Calculated properties

Q: What does r2SCAN give for rhombohedral BaLa2Pt9 in #166?
A: The bulk elastic modulus is 159 GPa.

Q: What does r2SCAN give for cubic ScMgNiPt in #216?
A: The bulk elastic modulus is 125 GPa.

Q: What does r2SCAN+rVV10 give for Sr2Bi2Te5 in P-3m1?
A: The bulk elastic modulus is 32 GPa.

Task: estimate the r2SCAN result for cubic Mg3TiIr2 in #227.
Answer: bulk elastic modulus 113 GPa

Q: What does r2SCAN+rVV10 give for orthorhombic Ba2YScTe5 in #36?
A: The bulk elastic modulus is 36 GPa.

Task: estimate the r2SCAN result for rhombohedral SrPd2Au in #166.
Answer: bulk elastic modulus 101 GPa

Task: estimate the r2SCAN result for cubic ScPdPtSn in #216.
Answer: bulk elastic modulus 150 GPa

Task: estimate the r2SCAN+rVV10 result for orthorhombic Ba6As3O in #36.
Answer: bulk elastic modulus 28 GPa

Q: What does r2SCAN give for tetragonal La2Pd4GaSb3 in #115?
A: The bulk elastic modulus is 103 GPa.

Q: What does r2SCAN+U give for Mg3VO4 in Cmmm?
A: The bulk elastic modulus is 172 GPa.

Q: What does r2SCAN give for orthorhombic CuZrTiO5 in #19?
A: The bulk elastic modulus is 157 GPa.

Q: What does r2SCAN+rVV10 give for cubic La3AlO in #221?
A: The bulk elastic modulus is 73 GPa.